First-principles data

Task: estimate the transition-state theory on r2SCAN+rVV10 result for the reaction O-H* + SiMe3(NMe2) → O-SiMe3* + HNMe2 (SiMe3(NMe2) = (dimethylamino)trimethylsilane) on amorphous SiO2 with 4.1 OH/nm² (1.45 nm² cell, gas at 10 Pa) (remark: not checked against measurements; one patch of a glass that a learned potential made; the slab has a lower form).
Answer: E_a for desorption of the gaseous product (Arrhenius, 250 °C) 0.41 eV, log10(ν_des / s⁻¹) of the gaseous product at 250 °C 15.8 and log10[k_des(product) (s⁻¹)] at 250 °C 11.8

Task: estimate the PBE0-D3(BJ)//ωB97X-D3(BJ) result for the gas-phase dissociative electron attachment e⁻ + FeCl(CO)3 → Fe(CO)3⁻ + Cl (remark: not checked against measurements; a ground state's spin is unsure).
Answer: thermochemical threshold E_th(0 K) 1.89 eV